At the DFT-LDA level, BaCdGa (P63/mmc) (on the lattice of BaCdSn) shows an electronic density of states near the Fermi level (within about 0.2 eV) of 1.198 states/eV per atom.
According to DFT (PBEsol), CsK3Au2Sb2 (Pm) (on the lattice of CsK3Au2As2) (remark: without LO-TO splitting) has a maximum zone-center phonon frequency (no LO-TO splitting) of 198 1/cm.
According to r2SCAN meta-GGA, V2WIn (P4/mmm) has an electronic density of states near the Fermi level (within about 0.2 eV) of 0.945 states/eV per atom, a Fermi-surface average of vF of 2.285 10⁵ m/s, a G_Hill of 82.74 GPa, an E_Hill of 213.1 GPa, a c11 of 251.6 GPa and a c12 of 135.4 GPa.
According to r2SCAN meta-GGA, Ba4Ca4Ga3Sn (P1) has an enthalpy of formation of -0.38 eV/atom.
At the HISS level, AuAg4 (Immm) shows a theoretical band gap of 0.00 eV.
At the rMS-RPBEl level, CaRuAs (P-6m2) shows a mean atomic volume of 21.9 Å³ per atom.
According to r2SCAN meta-GGA, ordered TiIn0.5Ga0.5 (P4/mmm) has a theoretical band gap of 0.00 eV.
At the MACE-MPA-0 (machine-learned potential) level, MgYIr2Ga2 (P-3m1) (-2% biaxial strain in the (0001) plane) shows a lowest zone-centre optic mode frequency (negative when imaginary) of 31.12 1/cm.
At the DFT (PBEsol) level, SrClBr (R-3m) (-1% biaxial strain in the (11-20) plane) shows a lowest zone-centre optic mode frequency (negative when imaginary) of 59.18 1/cm, an orientationally averaged electronic relative permittivity εr,∞ of 3.239 and an isotropically averaged refractive index n(λ → ∞) of 1.800.
According to HSEsol, Fe2Pd3Zn (P4/mmm) (remark: doubtful: the run may have ended in a false, metastable or unconverged electronic or spin state) has a lowest zone-centre optic mode frequency (negative when imaginary) of -251.2 1/cm.
According to DFT (PBEsol), CdHg4Se2Te3 (I-4m2) has a c44 of 18.83 GPa, a Poisson's ratio (Voigt–Reuss–Hill average) of 0.364, a polycrystalline P-wave velocity of 2.894 km/s, a polycrystalline shear wave velocity of 1.340 km/s and a θD from elastic constants of 141.3 K.
According to DFT (PBEsol), ordered Ge0.8Sn0.2Te (R-3m) (remark: doubtful: the gap is so narrow that the bands may be crossed or inverted) has a theoretical band gap of 0.06 eV.
According to GLLB-SC, Cd2HgZnS4 (P3m1) has a direction-averaged hole mass mh (harmonic mean) of 0.372 m0.
According to r2SCAN meta-GGA, Eu2PdCuP2 (P-6m2) has an electronic density of states near the Fermi level (within about 0.2 eV) of 2.021 states/eV per atom, a near-EF spin polarization of 94.73 %, a G_Hill of 48.08 GPa, an E_Hill of 121.2 GPa, a c11 of 176.8 GPa and a c12 of 68.12 GPa.
At the MS-PBEl level, chalcopyrite AgAlSe2 shows an enthalpy of formation of -0.61 eV/atom.
According to PET-MAD-S 1.6 (machine-learned potential), BaLaS2F (P4/nmm) (remark: without LO-TO splitting) has a maximum zone-center phonon frequency (no LO-TO splitting) of 368 1/cm.
According to r2SCAN meta-GGA, ordered In0.5Ga0.5Sb (P3m1) has a lowest zone-centre optic mode frequency (negative when imaginary) of 35.91 1/cm, a κl,avg (300 K) of 12.86 W/mK, a lattice contribution to the thermal conductivity normal to the c axis at 300 K of 13.53 W/mK, a lattice thermal conductivity κL along c at 300 K of 11.53 W/mK and an average lattice thermal conductivity of the isotopically pure crystal at 300 K of 13.00 W/mK. When In0.5Ga0.5Sb (alloy, F-43m) is measured, the thermal conductivity is 0.053 W/(cm K) (polycrystal, 300 K).
According to HSE06 hybrid DFT, AgGaZn5 (P4/mmm) has a lowest zone-centre optic mode frequency (negative when imaginary) of 60.54 1/cm.
According to PET-OMat-S (machine-learned potential), RuRh2In3 (P4/mmm) has a largest normal-mode wavenumber at the simulation cell's Brillouin-zone center of 203.7 1/cm.
According to revTPSS, CaAuSb (P63mc) (+1.2% uniaxial strain along [1-100]) has a theoretical band gap of 0.00 eV.
According to r2SCAN meta-GGA, RbCuCl2 (P4/nmm) (remark: doubtful) has a direction-averaged hole mass mh (harmonic mean) of 2.406 m0.
According to r2SCAN meta-GGA, Mg4Al3GaAs4O4 (P1) has a low-frequency dielectric constant of 11.5.
At the PET-OMat-S (machine-learned potential) level, V4ZnAlC2 (P-6m2) shows a mean atomic volume of 12.0 Å³ per atom.
According to DFT (PBEsol), MgGaAlSeS2Te (P1) (-1.6% biaxial strain in the (001) plane) has an energy relative to the unstrained structure of 1.693 meV atom⁻¹ and an avg. in-plane stress (+ = tension) of -0.697 GPa.